DFT results

Within PBEsol, CaCd2As2 [P-3m1] is found to have an elastic constant C33 of 87.43 GPa, an elastic constant C44 of 28.42 GPa, a Poisson's ratio (Hill average) of 0.261, a longitudinal speed of sound in a polycrystal of 4.105 km/s, a transverse speed of sound in a polycrystal of 2.334 km/s and an elastic Debye temperature of 269.6 K.

Within r2SCAN, NbWSi4 [#123] is found to have an elastic constant C33 of 491.1 GPa, an elastic constant C44 of 213.2 GPa, a Drude plasma energy (mean over directions) of 3.822 eV, a Drude plasma energy (in the basal plane) of 4.385 eV, a resistivity times mean free path, ρλ (mean over directions) of 22.52 10⁻¹⁶ Ω m² and a resistivity times mean free path, ρλ (in the basal plane) of 17.27 10⁻¹⁶ Ω m².

RuIr [#123] (at the lattice parameters of NbIr) was studied in PBEsol, where its elastic constant C33 equals 384.5 GPa, its elastic constant C44 equals 188.1 GPa, its Drude plasma energy (mean over directions) equals 8.903 eV, its Drude plasma energy (in the basal plane) equals 9.056 eV, its Drude plasma energy (along c) equals 8.589 eV and its resistivity times mean free path, ρλ (mean over directions) equals 4.179 10⁻¹⁶ Ω m².

Co2ZrSi2 [#139] (under 10 GPa) was studied in PBEsol, where its elastic constant C33 equals 411.1 GPa, its elastic constant C44 equals 142.2 GPa, its Poisson's ratio (Hill average) equals 0.267, its longitudinal speed of sound in a polycrystal equals 7.754 km/s, its transverse speed of sound in a polycrystal equals 4.371 km/s and its elastic Debye temperature equals 622.7 K.